First-principles data

Hf₄TaNb₃N₄ in I4mm was studied in DFT-HSE06, where its formation energy from the elements equals -1.18 eV/atom.
BaMgO₂ in Pnma was studied in HISS+SOC, where its computed E_gap equals 5.47 eV.
Within DFT-PBEsol, Y₂Cu₂O₅ in C2/m is found to have a frequency of the lowest Γ-point optical mode (negative values denote imaginary frequencies) of 100.5 cm-1.
A Pb(Mo) center (6-fold site) in Mo₅Ge₃ in C2/c (substitution level 1/20) was studied in DFT-r2SCAN, where its DOS within ~0.4 eV of E_F equals 0.668 states/eV per atom.
A Hf(Ta) center (next to 8 Ta) in Ta₇Mo in Cmmm (3.57% Hf-doped) was studied in r2SCAN+SOC, where its DOS within ~0.4 eV of E_F equals 1.174 states/eV per atom.
A Na(Ba) center (10-fold site) in tribarium silicate in I4/mcm (substitution level 1/12) was studied in MACE-MPA-0 (machine-learned potential), where its substitution energy E_sub equals 2.86 eV.
Within DFT-HSE06, the (110) surface of Mn3Fe3Ni4 in P4/mmm (3.5 Å film) is found to have a computed E_gap of 0.00 eV.
Within DFT-PBEsol, a (0001) slab of CaMg₃Cu₃ in P6₃/m (4.2 Å thin film) is found to have a surface formation energy of 0.92 J/m².